Calculated properties

r²SCAN + one-dimensional multiphonon theory with HSE06 coupling predicts that a gallium vacancy defect in zincblende GaP (spin magnetic moments of 1 and 0 μB in charge states -2 and -3, respectively) (remark: the carrier changes its orbital on the way; from an extrapolated curve; other routes probably dominate; such values missed their lab check badly, and real capture can be far faster) has a direct NMP electron capture cross section, 300 K, charge state -2 of 3e-24 cm².

r2SCAN gives an As vacancy with added H near the interface of Al2O3 on As-terminated In0.5Ga0.5As(001) (1.1 Å into the In0.5Ga0.5As from interface 1, the upper As-terminated (001) face of In0.5Ga0.5As against Al2O3) (remark: one site in one model; not checked against measurements) an energy gained by binding H, relative to interstitial H 9.1 Å into In<sub>0.5</sub>Ga<sub>0.5</sub>As, for E<sub>F</sub> at the In<sub>0.5</sub>Ga<sub>0.5</sub>As valence-band edge of 1.43 eV, an E<sub>b</sub> (positive = bound) vs. H_i at 9.1 Å depth in In<sub>0.5</sub>Ga<sub>0.5</sub>As, E<sub>F</sub> = (E<sub>V</sub> + E<sub>C</sub>)/2 of In<sub>0.5</sub>Ga<sub>0.5</sub>As of 1.43 eV and a ΔE<sub>b</sub> (positive if bound) with respect to H_i 9.1 Å deep in the In<sub>0.5</sub>Ga<sub>0.5</sub>As, E<sub>F</sub> = E<sub>CBM</sub>(In<sub>0.5</sub>Ga<sub>0.5</sub>As) of 1.43 eV.

r²SCAN+rVV10 gives a short-circuited Pt(111)/wurtzite Al<sub>0.67</sub>Sc<sub>0.33</sub>N(0001)/Pt(111) capacitor (8 cation planes thick, ordered alloy with zigzag chains of the rarer cation, fcc Pt strained to fit the film, abrupt single-domain model, with Nb in place of the metal of the electrode's first plane at its top interface, polarized away from the top interface, planes counted from the interface that the polarization points away from) (remark: not checked against measurements; an electrode reconstructed) an out-of-plane polar cation–anion displacement in cation layer 1 of 0.61 Å, an out-of-plane polar cation–anion displacement in cation layer 2 of 0.53 Å, an out-of-plane polar cation–anion displacement in cation layer 3 of 0.54 Å, an out-of-plane polar cation–anion displacement in cation layer 4 of 0.55 Å, an out-of-plane polar cation–anion displacement in cation layer 5 of 0.54 Å and an out-of-plane polar cation–anion displacement in cation layer 6 of 0.54 Å.

r²SCAN+rVV10 gives a C atom (in C2H5; bonded to 3 H and C, and to Ta of the surface) of reacted ZnEt2 (split into C2H5Zn (on Ta) and C2H5 (on Ta)) on adsorbate-free Ta(110) (adsorbed at an areal density of 0.81/nm²) (remark: other products may be lower) a smallest bonded C–H distance of 1.09 Å, a longest C–H bond length of 1.15 Å, a C-C bond distance of 1.53 Å, an interatomic distance of the C-Ta bond (adsorbate to substrate) of 2.58 Å and a Δz above the uppermost heavy atom of the adsorbate-free surface of 2.7 Å.

HISS predicts that a complex of a hydrogen interstitial defect and silicon-site phosphorus in quartz (SiO<sub>2</sub>) (P3<sub>2</sub>21, #154) (spin magnetic moments of 0 and 1 μB in charge states +2 and +1, respectively) (remark: it has rearranged away from the named sites; one charge is never the lowest (negative U); the pair isn't bound at some charges; one vibration describes it poorly; from an extrapolated curve; such barriers missed their lab check, and real ones can be far lower) has a ΔE<sub>b</sub> for electron capture, q = +2 (classical, from potential energy curves along the configuration coordinate) of 0.02 eV, a Marcus barrier height for electron trapping at the defect with charge +2 of 0.01 eV and a non-radiative hole-capture barrier by Marcus theory, starting from charge state +1 of 0.00 eV.

r2SCAN predicts that zirconium at the Σ3 (112)[1-10] symmetric tilt grain boundary in fcc rhodium (Rh substitutional site, 1.4 Å off the boundary plane, 1 solute/0.71 nm²) (remark: this method missed its lab check) has an E<sub>seg</sub> vs. substitutional solute in bulk Rh (E<sub>seg</sub> < 0: segregation favored) of 0.06 eV.

r²SCAN on HSE06 geometries predicts that a complex of hafnium-site magnesium and oxygen-site carbon in ferroelectric orthorhombic HfO<sub>2</sub> (charge +1, spin 1/2, on the O site with 3 Hf at a mean 2.10 Å, about C1 symmetry, nucleus: Mg with 6 O at 1.96 to 2.34 Å and 1 C at 2.22 Å, part of the defect, 2.22 Å from the atom with the most spin) (remark: the electron may be partly the host's own; the sign means little, as η is near 1) has a C<sub>Q</sub>(²⁵Mg) of -8.61 MHz.

rev-vdW-DF2 gives the reaction AlCpI2* → AlI2* + (Cp)* on Al-terminated NiAl(100) (remark: this method missed its lab check) an apparent activation barrier, referenced to the gas-phase reactant of -3.41 eV.

r²SCAN+rVV10 gives polar orthorhombic Hf<sub>0.5</sub>Zr<sub>0.5</sub>O<sub>2</sub> (space group Pca2_1) with 3.12% of the cations replaced by Ga and 3.12% by P (σ = 0, single SQS configuration, Hf<sub>15</sub>Zr<sub>15</sub>GaPO<sub>64</sub>) a cell volume normalized per cation site of 33.56 Å3 and an average anion off-centering along the polar direction, relative to the fluorite sites of 0.243 Å.

HSE06 gives magnesium-site barium in ZnMgO<sub>2</sub> (Pmc2<sub>1</sub>, #26) (alloy with an ordered atomic arrangement) a closest barium–oxygen distance, charge state +1 of 2.37 Å, an off-centre displacement of the Ba atom at charge +1 of 0.17 Å, a closest barium–oxygen distance, charge state 0 of 2.40 Å and an off-centre displacement of the Ba atom at charge 0 of 0.13 Å.

PBEsol + Landauer transport gives the B-decorated Σ5 (310)[001] symmetric tilt grain boundary in bcc W (interstitially segregated, 3.15 solute atoms per square nanometre) (remark: the same calculation in r2SCAN missed its lab check on pure metals' clean boundaries; the solute changed the boundary's structure; may not be converged) a solute-induced increase in specific grain boundary resistance of 0.31 fΩ m², a specific resistance (resistance × area) of 1.34 fΩ m², a 1 − T̄ (T̄ = mean electron transmission probability) of 56.0 % and a ballistic Landauer conductance per unit area of 0.4188 ×10¹⁵ S/m².

r²SCAN-D4//ωB97X-D3(BJ) gives the gas-phase ligand exchange NbBr5 + SiH2Cl2 → NbHBr4 + SiHBrCl2 (remark: not checked against measurements) an enthalpy of reaction at 298 K of 16.5 kJ mol⁻¹.

r2SCAN predicts that an O atom (bonded to 3 In and 1 Ga; 3.98 Å from the defect) at interstitial H (charge +1; as a hydroxyl; nearest metals Zn at 2.4 Å, Zn at 2.4 Å, In at 2.7 Å, In at 2.9 Å and Ga at 3.0 Å) in amorphous indium gallium zinc oxide with an atomic ratio of In:Ga:Zn = 3:1:1 (remark: such values missed their lab check; a learned potential made the glass) has a ¹⁷O C_Q of -1.78 MHz and a quadrupolar asymmetry parameter η<sub>Q</sub> of 0.70.

PBEsol on r²SCAN+rVV10 geometries gives perovskite BaTiO3 with 1 Pb for Ba in 8 formula units (stress-free, space group R3m, pseudocubic axes a ≤ b ≤ c) (remark: this method missed its lab check) an ε<sub>∞</sub> along a of 6.12, a b-axis optical permittivity of 6.12 and an ε<sub>∞</sub> along c of 6.12.

HSE06 ΔSCF on r²SCAN+rVV10 geometries predicts that a C atom (bonded to O and Mo; C-O 1.21 Å, C-Mo 1.95 Å; one of 2 alike) of intact adsorbed Mo(CO)6 on bare AlN(10-10) (coverage 1.08 per nm²) (remark: its lab check passed, but had no case like this; a bond of the surface opens) has a C 1s BE (vs. E<sub>vac</sub> of the adsorbate-free surface, one-point calibration to experiment) of 291.02 eV.

PBEsol on r²SCAN geometries gives Ag substituting for Pd in amorphous Pd<sub>80</sub>Si<sub>20</sub> (averaged over sites) (remark: the same calculation in r2SCAN missed its lab check; a learned potential made the glass; some hops differ from the host atom's; only 2 sites gave a value; sites were chosen for an easy hop of the host's atom) a vacancy-hop activation energy relative to Pd self-diffusion (migration barrier difference minus binding energy) of -0.08 eV.

DLPNO-CCSD(T)/CBS//B3LYP-D4 plus ωB97M-V/SMD solvation predicts that the aqueous oxidation of the Si-Si bond of SiF3-SiH2BH3⁻ (a cluster model of boron-doped silicon) by HO2⁻ (3 more waters included explicitly, 1 mol dm⁻³ etchant, oxidation proceeds stepwise) (remark: this method missed its lab check; continuum solvation is poor at so high a charge) has a G(reactant complex) − G(separated reactants) at 25 °C of 24.0 kJ mol⁻¹, a Gibbs free energy of the intermediate (adduct) relative to the separated reactants at 25 °C of -13.2 kJ mol⁻¹, a TS2 free energy relative to the sum of the isolated reactants (Si-O forms as Si-Si and O-O break with H transfer, T = 25 °C) of 14.5 kJ mol⁻¹ and a Gibbs free energy change from the separated reactants to the product complex at 25 °C of -580.6 kJ mol⁻¹.

r2SCAN gives substitutional Co on a Ti site at the C54 TiSi<sub>2</sub>(001)/Si-terminated 3C-SiC(111) coincidence interface (solute on the Ti sublattice 1.5 Å from the interface plane, one solute atom per 0.59 nm² of interface, 3:7 surface-cell coincidence, in-plane rotation of 10.7°, in-plane strains of 1.6% and 1% in SiC, a the shortest and c the longest lattice vector) (remark: not checked against measurements; an idealized interface, with no sites tried inside the SiC; the solute relaxes over 1 Å off that site) a solute segregation energy, referenced to a substitutional site in bulk TiSi<sub>2</sub> (negative values favour segregation) of -1.03 eV.

LAK on r²SCAN geometries predicts that an O atom (bonded to 1 Ga and 3 Zn; 2.60 Å from the defect) at an O vacancy holding one H (charge -1; as H on metal; the missing O was bonded to 4 Zn; nearest metals Zn at 1.8 Å, Zn at 1.8 Å, Zn at 2.0 Å, Zn at 2.2 Å and Ga at 3.1 Å) in amorphous Ga-Zn oxide (Ga:Zn = 1:2) (remark: such values missed their lab check; a learned potential made the glass; it may ionize in a larger cell; metals trap two of the electrons, and in HSE06 such forms are almost never as stable as charge +1) has a ¹⁷O C_Q of 2.46 MHz.

r2SCAN predicts that cleavage on the (10-11) plane of Y (P63/mmc) (cut between atomic planes 2.32 Å apart) (remark: a lower, probably false magnetic state was set aside) has a traction at a rigid opening displacement of 0.15 Å of 3.14 GPa, a traction at a rigid opening displacement of 0.3 Å of 5.44 GPa, a traction at a rigid opening displacement of 0.45 Å of 7.03 GPa, a traction at a rigid opening displacement of 0.6 Å of 8.02 GPa, a traction at a rigid opening displacement of 0.8 Å of 8.67 GPa and a traction at a rigid opening displacement of 0.96 Å of 8.80 GPa.

r²SCAN ΔSCF on r²SCAN+rVV10 geometries predicts that a C atom (bonded to 3 H and N; one of 4 alike) of intact adsorbed SiMe2(NMe2)2 on amorphous Al2O3 with 7.2 F per nm² (coverage 0.90 per nm²) (remark: not checked against measurements; one small patch, and a learned potential made the glass; the surface is metastable, as it has a lower form) has a C 1s core-electron binding energy shift (ΔCEBE) from C with 3 H and one N as bonded neighbors in an isolated Me2Si(NMe2)2 molecule of 1.53 eV, a ΔBE_initial(C 1s) vs. C bonded to 3 H and N in SiMe2(NMe2)2(g) of 2.34 eV and a final-state term of the C 1s CLS vs C bonded to 3 H and N in SiMe2(NMe2)2(g) of -0.81 eV.

r²SCAN on a learned potential's geometries predicts that an extra Cl atom in amorphous Ru70Ta30 (mean over cells) (remark: a learned potential made the glass; too high, as those sites weren't relaxed in DFT) has a median ΔE of the other sites relative to the lowest-energy site of 2.16 eV.

binary-encounter-Bethe (BEB) theory on G0W0 levels//ωB97X-D3(BJ) gives gaseous SiH2(OH2) (name: aquadihydridosilicon) (remark: this method missed its lab check) a maximum total ionisation cross section by electron impact of 7.70 Å².

TASK on r²SCAN+rVV10 geometries gives a ferroelectric Pca2_1 Hf<sub>0.5</sub>Zr<sub>0.5</sub>O<sub>2</sub>(001) film sandwiched between Ti-terminated TiN(111) electrodes under short-circuit conditions (8 cation planes thick, ordered alloy, rock-salt TiN strained to fit the film, abrupt single-domain model, polarization counted from cubic fluorite, with Ta in place of the metal of the electrode's first plane at its top interface, at the top electrode) (remark: the same calculation in r2SCAN+rVV10 missed its lab check; includes any change in the interface's bonding) a Δφ<sub>Bn</sub> on switching P from pointing toward the electrode to pointing away from it of -0.41 eV.